First-principles data

CuZr (space group Cm, #8), (010)-plane biaxial strain: -1%; PBEsol; longest Zr bond length in the first coordination shell 3.344 Å; lattice strain Δd/d_0 of the (010) planes 0.960 %
LiAuS (space group Fddd, #70), (100)-plane biaxial strain: +1%; PBE; longest Au bond length in the first coordination shell 2.334 Å; lattice strain Δd/d_0 of the (100) planes -1.035 %
NaLaZr2O6 (space group Pmma), Pmma order with 33% unlike pairs; WC (remark: doubtful: it includes the strain energy of another functional's geometry); energy difference ΔE with respect to the Imm2 ordered configuration -34.26 meV per atom
Ca2SrTi3O9 (space group Cmmm), at 4 GPa; GLLB-SC; calculated lowest direct bandgap 4.327 eV